Computed values

W [Pm-3n], interstitial S, under 1 bar each of H2S and H2, if no compound forms
functional: r2SCAN
remark: not checked against measurements
log₁₀ ceq (dissolved S atoms per host atom, T = 100 °C): -59.8
log₁₀ ceq (dissolved S atoms per host atom, T = 400 °C): -34.5
log₁₀ ceq (dissolved S atoms per host atom, T = 800 °C): -22.7

Ru [No. 194], S interstitial, p(S2) = 1 bar, compound formation neglected
functional: PBEsol on rescaled r2SCAN geometries
remark: not checked against measurements; the small cell strains the interstitial, raising its energy
log₁₀ ceq (dissolved S atoms per host atom, T = 100 °C): -48.3
log₁₀ ceq (dissolved S atoms per host atom, T = 400 °C): -29.2
log₁₀ ceq (dissolved S atoms per host atom, T = 800 °C): -20.3